DFT results

BaGeSi₃O₉ (P-6c2) by HSE06 → theoretical min. direct gap 6.22 eV
In₄Nb₃O₆ (P2₁/m) by r²SCAN+rVV10 → net magnetic moment μ 0.00 μB per atom
BaPbSnTeSe₂ (Cm) by r²SCAN+rVV10 → average volume per atom 32.4 Å³ per atom
HfTaC₂ (I4₁/amd) by r2SCAN → bulk elastic modulus 294 GPa